DFT results

a single Co adatom on Ru(0001) under 3% of biaxial compression
functional: r2SCAN+rVV10
distance to the nearest Ru atom (at the easiest hop's saddle): 2.39 Å
height above the clean surface's outermost atom (at the easiest hop's saddle): 1.96 Å
Bader charge (at the easiest hop's saddle): 0.27 e
magnitude of its Hirshfeld spin moment (at the easiest hop's saddle): 2.18 μB